Computed values

clean Mo(110) surface, surface Mo atom (bonded to 10 Mo, and to In of the adsorbate; level with the adsorbate-free surface's top heavy atom; one of 4 alike) beside reacted InMe3 (split into CH3In (on Mo) and 2 × CH3 (on Mo)), coverage 0.89 × 10¹⁴ cm⁻² | r²SCAN ΔSCF on r²SCAN+rVV10 geometries (remark: its lab check passed, but had no case like this; other products may be lower) | core-level Mo 3d5/2 binding energy (from the Fermi level, calibrated to one measured line) 227.57 eV | core-level Mo 3d5/2 binding-energy shift (relative to the substrate's own line) -0.32 eV | initial-state part of the Mo 3d5/2 shift (relative to the substrate's own line) -0.25 eV | final-state (screening) part of the Mo 3d5/2 shift (relative to the substrate's own line) -0.07 eV